r2SCAN meta-GGA predicts that the (001) facet of Li₂CaSiO₄ (lithium calcium silicate) (No. 121) (remark: may be polar) has a surface energy of 2.23 J/m2.
r2SCAN+rVV10 gives an As₂Se₂S(401̄) slab (No. 12) a surface energy of 0.27 J/m2.
r2SCAN meta-GGA gives a Ba₃SeO₆(311̄) slab (No. 12) a surface energy of 0.64 J/m2.
r2SCAN meta-GGA gives the (121) surface of CuGaGeS4 (I-4) (remark: may be polar) a surface energy of 0.67 J/m2.